When a substitutional yttrium impurity at the gallium site (Y(Ga)) in wurtzite gallium nitride (P63mc) is calculated with DFT (r2SCAN), the nearest-neighbour distance dNN of Y (neighbour: N), charge 0 is 2.17 Å and the displacement of Y from the lattice site in charge state 0 is 0.04 Å.
When a substitutional yttrium impurity at the silicon site (Y(Si)) in alpha-silicon nitride (Wyckoff position 6c, coordinated by 4 N at an average distance of 1.74 Å) is calculated with hybrid DFT (HSE06), the nearest-neighbour distance dNN of Y (neighbour: N), charge +2 is 2.18 Å, the displacement of Y from the lattice site in charge state +2 is 2.06 Å, the nearest-neighbour distance dNN of Y (neighbour: N), charge +1 is 2.20 Å, the displacement of Y from the lattice site in charge state +1 is 1.99 Å, the nearest-neighbour distance dNN of Y (neighbour: N), charge 0 is 2.19 Å and the displacement of Y from the lattice site in charge state 0 is 1.98 Å.